{"compound": "second transition state in the aqueous cleavage of the Si-C bond of Si(OH)3-CF3 (a cluster model of a low-k film, as made or after a plasma) by OH⁻", "system": "3 further explicit waters, etchant at 1 mol/L, associative path; at this point: Si-C breaks and H transfer", "method": "B3LYP-D4/C-PCM", "r(Si–C_leaving) [angstrom]": 2.835, "imaginary frequency magnitude [cm⁻¹]": 99}
{"compound": "first transition state in the aqueous cleavage of the Si-C bond of SiF3-C2H5 (a cluster model of a low-k film, as made or after a plasma) by water", "system": "3 further explicit waters, in pure water, associative path; at this point: Si-O forms", "method": "B3LYP-D4/C-PCM", "r(Si–C_leaving) [angstrom]": 1.832, "imaginary frequency magnitude [cm⁻¹]": 51, "length of the partially formed Si-O bond [angstrom]": 2.779, "angle between the incoming and leaving groups at the reaction center [°]": 83}
{"compound": "SiH(CH3)3 + H2 → SiH2(CH3)2 + CH4 (gas-phase protonolysis)", "method": "ωB97X-D3(BJ)", "reacting Si-C bond length in reactant 1 [angstrom]": 1.87, "Mayer's bond order for the reacting silicon-carbon bond in the first-listed reactant": 1.11, "Hirshfeld charge of Si in the first reactant [e]": 0.36, "length of the reacting H–H bond in the second reactant [angstrom]": 0.76, "MBO of the reacting H–H bond in reactant 2": 1.00}